{"compound": "Ca3CdO4", "space_group": "I4/mmm", "method": "DFT-r2SCAN", "magnetization M [Bohr magnetons per atom]": 0.00}
{"compound": "Rh₃Co", "space_group": "Pm3̄m, #221", "method": "DFT-r2SCAN", "magnetization M [Bohr magnetons per atom]": 0.94}
{"compound": "W₂Ta₆TlSi₈N₂₀", "space_group": "P6̄m2, #187", "method": "DFT-PBEsol", "magnetization M [Bohr magnetons per atom]": 0.00}
{"compound": "Nb₂InZnBa₄O₁₂", "space_group": "P4/mmm, #123", "method": "DFT-r2SCAN", "magnetization M [Bohr magnetons per atom]": 0.05}
{"compound": "CuPt₂NiFe₂", "space_group": "Fdd2, #43", "method": "DFT-r2SCAN", "magnetization M [Bohr magnetons per atom]": 1.27}
{"compound": "ThPb₂O₄", "space_group": "I4/mmm, #139", "method": "vdW-DF-cx", "magnetization M [Bohr magnetons per atom]": 0.00}
{"compound": "Hf₆C₅As₂", "space_group": "P3̄m1, #164", "method": "r2SCAN+rVV10", "magnetization M [Bohr magnetons per atom]": 0.00}
{"compound": "Cd₃Mg₂TeS₄", "space_group": "I4̄m2, #119", "method": "r2SCAN+rVV10", "magnetization M [Bohr magnetons per atom]": 0.00}